Simulation summary

LDA on r2SCAN+rVV10 geometries gives a free-standing HfO2 slab (parent phase: antipolar orthorhombic Pbca, orientation: (001), cation layers: 6) (Miller indices referred to a 10.0 × 5.2 × 5.0 Å cell, NH substituted for O, 2 per 52 Å² surface cell on each side) (remark: not checked against measurements; sensitive to the arrangement of H) an unsigned vacuum potential jump ΔV_vac between opposite faces of 0.00 eV.